With a learned potential (on structures that it relaxed and DFT didn't), we obtain for NbSi (space group Cmcm) (ion: Si, by: vacancy, directions: 1) a MLIP migration energy for vacancy-mediated Si diffusion along the most favorable pathway of 0.70 eV.